We ran BEEF-vdW on Ti3Co2Pd2As4 [No. 6] and found that its DOS within ~0.4 eV of EF is 0.690 states/eV per atom.

We ran PBEsol+DMFT on Cu2MnGeTe4 [No. 42] and found that its maximum long-time d-shell magnetic moment in the paramagnetic phase is 4.303 μ_B and its maximum equal-time d-shell moment is 4.355 μ_B.

We ran r2SCAN on the CoSn4 (010) surface [No. 68] (23.0 Å thick film) (remark: doubtful: this method may have relaxed the cell to another structure than the given one) and found that its workfunction is 4.54 eV.

We ran r2SCAN on the KAuCl2 (11-20) surface [No. 194] (7.4 Å thick film) and found that its ionization energy is 5.97 eV.

When neutral H_i in HfTi3C2 [No. 194] (48-atom supercell) is calculated with r²SCAN+SOC, the DOS within ~0.4 eV of EF is 0.584 states/eV per atom.

When Mg substituting for Al in PdAl [P213] (1 in 16) is calculated with PBEsol, the a-axis lattice constant is 4.861 angstrom, the mean dopant-site bond length (CN = 7) is 2.660 angstrom and the change in cell volume per atom is 0.680 %.

When the In3Al2P5 (010) surface [No. 12] (3.7 Å thick film) is calculated with PBEsol, the specific surface energy is 0.63 J m⁻².

When a neutral Hg vacancy (next to 3 S and 1 Se) in CdHgSSe [P3m1] (36-atom cell) is calculated with HSE06, the calculated largest Eg near the Fermi energy is 0.848 eV and the calculated gap between the highest occupied and lowest unoccupied levels is 0.000 eV.

When La4ZrTi3Si4 [No. 121] is calculated with r2SCAN, the density is 5.353 g cm⁻³, the mean NN distance is 2.832 angstrom, the a-axis lattice constant is 5.947 angstrom, the unit cell dimension c is 15.84 angstrom, the average distance d_avg from Zr to the 8 nearest atoms is 2.864 angstrom and the average distance d_avg from Ti to the 8 nearest atoms is 2.834 angstrom.

When the Mn2Fe2PdNi3 (110) surface [No. 123] (7.5 Å thick film) is calculated with r2SCAN, the DOS within ~0.2 eV of EF is 0.519 states/eV per atom, the spin polarization near the Fermi level is -49.36 % and the largest atomic spin magnetic moment is 4.101 μ_B.

When As_Nb in InNbO4 [No. 13] (substituted fraction x = 1/4) is calculated with r2SCAN, the a-axis lattice constant is 4.822 angstrom, the b-axis length is 5.727 angstrom, the unit cell dimension c is 5.102 angstrom, the mean dopant-site bond length (CN = 6) is 1.870 angstrom and the change in cell volume per atom is -2.972 %.

We ran vdW-DF on the Sr2IrZn (11-20) surface [No. 160] (19.5 Å thick film) (remark: doubtful: it includes the strain energy of another functional's geometry) and found that its specific surface energy is 0.84 J m⁻².

We ran r²SCAN+D3(BJ) on Ca_Rb in CsRb2MgBr5 [No. 71] (substituted fraction x = 1/8) (remark: doubtful) and found that its total spin moment per cell is 0.250 μ_B and its largest atomic spin magnetic moment is 0.048 μ_B.

When α-Rb2Te [Pnma] is calculated with r²SCAN+D3(BJ)-ATM, the calculated Eg^dir is 2.320 eV.

We ran SevenNet-0 (machine-learned potential) on PtRhNiAl3 [I4/mmm] (remark: doubtful: the cell and its end members may not have kept one structure) and found that its energy of mixing ΔE_mix (reference states: Rh2NiAl3 and Pt2NiAl3, both in space group P4/mmm) is 2.822 meV atom⁻¹.

We ran PBEsol on the CsAu2P (010) surface [No. 63] (7.2 Å thick film) and found that its specific surface energy is 0.16 J m⁻².